Within HSE, a substitutional nitrogen impurity (N_O) in amorphous InGaZnO4 prepared by melt quenching at 270 K/ps (at an O site originally bonded to Zn at 1.93 Å, In at 2.06 Å, In at 2.13 Å) (remark: a learned potential made the glass; not checked against measurements, and a related check on crystals missed; a single hole may be bound too weakly; one site in one model; includes a lasting rearrangement of the glass) is found to have an effective correlation energy U of 1.03 eV.